Computed values

Formula & System & Theory & Remark & Vapor mole fraction y$_{i}$ at P$_{sat}$ = 1 Torr \\
\hline
gaseous InAsC12H28 in the saturated vapor over solid In2(C8H18As)2(Et)4 (C8H18As has SMILES CC(C)(C)[As-]C(C)(C)C) & molecular crystal, space group P2/c, 2 formula units per primitive cell & r2SCAN+rVV10//rev-vdW-DF2 & the same calculation in rev-vdW-DF2 missed its lab check on differences between like compounds; melting and decomposition are ignored & 0.026 \\
gaseous AlC5H12N in the saturated vapor over solid Al2(C5H10N)2H4 (C5H10N has SMILES C1CC[N-]CC1) & molecular crystal, SG P21/c, 2 f.u./primitive cell & r2SCAN-D4//rev-vdW-DF2 & the same calculation in rev-vdW-DF2 missed its lab check on differences between like compounds; melting and decomposition are ignored; this method overstates metal-organics' vapor pressures, on average over tenfold & 1.7e-12 \\
gaseous AgC17H34O2P in the saturated vapor over solid Ag2(thd)2(PEt3)2 & molecular crystal, SG P$\bar{1}$, 2 f.u./primitive cell & r2SCAN+rVV10//rev-vdW-DF2 & the same calculation in rev-vdW-DF2 missed its lab check on differences between like compounds; melting and decomposition are ignored; a very soft mode may overstate the entropy and pressure & 1 \\
gaseous Pb2(hmds)2(OiPr)2 in the saturated vapor over solid Pb2(hmds)2(OiPr)2 & P$\bar{1}$ molecular crystal with 1 formula unit in the primitive unit cell & PBE0-D4//rev-vdW-DF2 & the same calculation in rev-vdW-DF2 missed its lab check on differences between like compounds; melting and decomposition are ignored; this method overstates metal-organics' vapor pressures, on average over tenfold & 1 \\
gaseous GaC9H21S3 in the saturated vapor over solid Ga2(C3H7S)6 (C3H7S has SMILES CC(C)[S-]) & hypothetical molecular crystal, packing as in the Al analogue, space group P$\bar{1}$, 1 formula unit per primitive cell, disorder removed by choosing one ordered arrangement & r2SCAN+rVV10//rev-vdW-DF2 & the same calculation in rev-vdW-DF2 missed its lab check on differences between like compounds; melting and decomposition are ignored & 0.71 \\
gaseous Ti2(C8H14NO2)2(OiPr)6 in the saturated vapor over solid Ti2(C8H14NO2)2(OiPr)6 (C8H14NO2 has SMILES COCCN=C(C)C=C(C)[O-]) & molecular crystal, SG P$\bar{1}$, 1 f.u./primitive cell, hypothetical structure modeled on the Zr analog & PBE0-D4//rev-vdW-DF2 & the same calculation in rev-vdW-DF2 missed its lab check on differences between like compounds; melting and decomposition are ignored; this method overstates metal-organics' vapor pressures, on average over tenfold; a very soft mode may overstate the entropy and pressure & 1.4e-11 \\
gaseous InC6H16NO in the saturated vapor over solid In2(dmae)2(Me)4 & molecular crystal, space group Pna21 & r2SCAN-D4//rev-vdW-DF2 & the same calculation in rev-vdW-DF2 missed its lab check on differences between like compounds; melting and decomposition are ignored; this method overstates metal-organics' vapor pressures, on average over tenfold & 1.7e-05 \\
gaseous MgC18H40N2Si2 in the saturated vapor over solid Mg2(C9H20NSi)4 (C9H20NSi has SMILES C[Si](C)(C)[N-]C1CCCCC1) & molecular crystal, space group P-1, 1 formula unit per primitive cell & r2SCAN-D4//rev-vdW-DF2 & the same calculation in rev-vdW-DF2 missed its lab check on differences between like compounds; melting and decomposition are ignored; this method overstates metal-organics' vapor pressures, on average over tenfold; a very soft mode may overstate the entropy and pressure & 0.68 \\
gaseous GaC9F6H16NO2 in the saturated vapor over solid Ga2(C7H10F6NO2)2(Me)4 (C7H10F6NO2 has SMILES COCCNCC([O-])(C(F)(F)F)C(F)(F)F) & molecular crystal, SG P21/c, 2 f.u./primitive cell, hypothetical packing modeled on the In analog & r2SCAN-D4//rev-vdW-DF2 & the same calculation in rev-vdW-DF2 missed its lab check on differences between like compounds; melting and decomposition are ignored; this method overstates metal-organics' vapor pressures, on average over tenfold; the molecule's bonds changed as the crystal relaxed, so its structure may be wrong; the molecule's bonding changes as it leaves the crystal & 1 \\
gaseous Ag3(C5HF6N2)3 in the saturated vapor over solid Ag3(C5HF6N2)3 (C5HF6N2 has SMILES FC(F)(F)c1cc(C(F)(F)F)[n-]n1) & molecular crystal, SG P$\bar{1}$, 2 f.u./primitive cell, disordered structure treated as ordered & r2SCAN+rVV10//rev-vdW-DF2 & the same calculation in rev-vdW-DF2 missed its lab check on differences between like compounds; melting and decomposition are ignored; a very soft mode may overstate the entropy and pressure & 1 \\
gaseous In2(C4H7O3)2(Me)4 in the saturated vapor over solid In2(C4H7O3)2(Me)4 (C4H7O3 has SMILES COC(=O)C(C)[O-]) & molecular crystal, space group P1, 1 formula unit per primitive cell & r2SCAN-D4//rev-vdW-DF2 & the same calculation in rev-vdW-DF2 missed its lab check on differences between like compounds; melting and decomposition are ignored; this method overstates metal-organics' vapor pressures, on average over tenfold; a very soft mode may overstate the entropy and pressure & 1 \\
gaseous In2(C5H10N)2(Me)4 in the saturated vapor over solid In2(C5H10N)2(Me)4 (C5H10N has SMILES [NH-]C1CCCC1) & molecular crystal, space group P21, hypothetical packing copied from the Al analogue & r2SCAN+rVV10//rev-vdW-DF2 & the same calculation in rev-vdW-DF2 missed its lab check on differences between like compounds; melting and decomposition are ignored; the real compound may be bridged, and far less volatile & 1 \\